Sr6CeO8 in Fm-3m by HSE => net magnetic moment 0.00 μB/atom
Bi3Se2S in P-3m1 by r2SCAN+rVV10 => net magnetic moment 0.00 μB/atom
Pb3S2Cl2 in C2/m by optB86b-vdW => net magnetic moment 0.00 μB/atom
Sr3(BO3)As in P63/mmc by r2SCAN+rVV10 => net magnetic moment 0.00 μB/atom